Within rev-vdW-DF2 with HSE06 band edges, a Na-on-Pb substitution (NaPb) in galena (PbS) (μi = μi(pure element) for every species) (remark: not checked against measurements) is found to have a formation energy for EF in the middle of the band gap of -1.19 eV and a q minimizing the formation energy E_f(q) at EF = Eg/2 above the VBM of -1 e.
Within rev-vdW-DF2 with HSE06 band edges, a Li interstitial (Li_i) in Aurivillius-phase SrBi2Ta2O9 in Cmc21 (μi = μi(pure element) for every species) (remark: a lower state may be missing; not checked against measurements) is found to have a formation energy for EF in the middle of the band gap of -1.88 eV and a q minimizing the formation energy E_f(q) at EF = Eg/2 above the VBM of 1 e.